chalcopyrite MgGeSb2, Ge-on-Sb antisite defect / r²SCAN+rVV10 with HSE06 band edges / transition level above valence band (0/-1): 0.02 eV / transition level below conduction band (0/-1): 0.98 eV
rhombohedral CdZnSe2 [R3m], Se-on-Cd antisite defect / HSE06 (remark: further charges may be stable) / transition level above valence band (+2/+1): 0.25 eV / transition level below conduction band (+2/+1): 1.47 eV / transition level above valence band (+1/0): 0.47 eV / transition level below conduction band (+1/0): 1.26 eV / transition level above valence band (0/-2): 1.59 eV / transition level below conduction band (0/-2): 0.14 eV
monoclinic Zn2TeS [Cm], interstitial H / DD-RSH-CAM / transition level above valence band (+1/-1): 1.38 eV / transition level below conduction band (+1/-1): 1.15 eV
monoclinic BaTe4O9 [C2/c], O interstitial / r²SCAN with HSE06 band edges (remark: further charges may be stable) / transition level above valence band (0/-2): 2.11 eV / transition level below conduction band (0/-2): 2.19 eV
MoSeS [P-3m1], Ni on Mo's site / r²SCAN+rVV10 with HSE06 band edges (remark: further charges may be stable) / transition level above valence band (+1/0): 0.06 eV / transition level below conduction band (+1/0): 1.21 eV / transition level above valence band (0/-1): 0.55 eV / transition level below conduction band (0/-1): 0.72 eV / transition level above valence band (-1/-2): 1.04 eV / transition level below conduction band (-1/-2): 0.23 eV
rhombohedral sodium metathioborate (NaBS2) [R-3c], S interstitial / HSE06 (remark: further charges may be stable) / transition level above valence band (+2/0): 0.46 eV / transition level below conduction band (+2/0): 3.04 eV / transition level above valence band (0/-2): 1.88 eV / transition level below conduction band (0/-2): 1.61 eV
monoclinic lutetium pyrosilicate (Lu2Si2O7) [C2/m], missing O atom, 2c position, (x, y, z) = (0, 0, 0.5) / HSE06 (remark: further charges may be stable) / transition level above valence band (+2/0): 4.02 eV / transition level below conduction band (+2/0): 2.51 eV
ZnV2O6 [Pbcn], Al on Zn's site / HSE06 (remark: further charges may be stable) / transition level above valence band (+1/0): 2.39 eV / transition level below conduction band (+1/0): 1.11 eV